Calculated properties

| compound | space group | method | remark | result |
|---|---|---|---|---|
| Mn$_{2}$ZnAl | P4/mmm, No. 123 | r2SCAN | - | maximum local magnetic moment 3.33 μB; μ_0M_s 0.00 T; unsigned degree of spin polarisation at E$_{F}$ 0.00 %; energy advantage of parallel spin alignment over the best alternative arrangement -31 meV per magnetic atom |
| NaLi$_{5}$MgTe$_{4}$ | Cmcm, No. 63 | r²SCAN+rVV10 | - | splitting between the lowest and next conduction bands at the conduction band minimum 0.41 eV; smallest separation ΔE$_{min}$ to the next band for near-edge hole states 0.00 eV; hole effective mass in the lightest direction 0.77 mₑ; highest hole effective mass in any crystal direction 1.76 mₑ; energy separation between the VBM and the opposite-spin valence band edge 0.00 eV; VB1–VB2 splitting at the VBM 0.00 eV |
| Zr$_{5}$Pb$_{2}$B$_{8}$ | P-6m2, No. 187 | a learned potential, on slabs that it relaxed and DFT didn't | - | area-weighted surface energy of the Wulff shape (MLIP-relaxed slabs, no DFT relaxation) 0.85 J/m²; area fraction of the dominant facet family in the Wulff shape (MLIP-relaxed slabs, no DFT relaxation) 79 %; flatness of the equilibrium crystal shape from slabs relaxed with a machine-learning potential rather than DFT 6.69; elongation of the Wulff construction from slabs optimized with a machine learning interatomic potential but not with DFT 1; sphericity Ψ of the Wulff construction from slabs optimized with a machine-learned interatomic potential and not with DFT 0.54 |
| Ti$_{9}$Fe$_{4}$Ir$_{3}$Bi$_{2}$ | P4mm, No. 99 | r2SCAN | the magnetic order is undecided | maximum local magnetic moment 2.79 μB; μ_0M_s 0.20 T; unsigned degree of spin polarisation at E$_{F}$ 31 %; energy advantage of parallel spin alignment over the best alternative arrangement 3 meV per magnetic atom |
| MgScO(BO$_{3}$) | Pmc2$_{1}$, No. 26 | r²SCAN+U, scaled to measurement | - | Mn²⁺ luminescence energy from r2SCAN+U 1.72 eV |
| Sr$_{2}$La$_{5}$O$_{3}$N$_{4}$ | I4/mmm, No. 139 | r²SCAN+rVV10 | - | modulus of rigidity 67 GPa; Young's modulus 170 GPa |
| Cu$_{5}$Ga$_{3}$Te$_{6}$I$_{2}$ | I-43m, No. 217 | HSE06 | - | computed lowest direct bandgap 1.51 eV |
| Rb2BaSc9Hf6N18 | P-31m | r2SCAN | - | K$_{0}$ 183 GPa |